Simulation summary

When HfZrO4 (I-4m2) is calculated with DFT-LDA, the calculated band gap is 3.96 eV.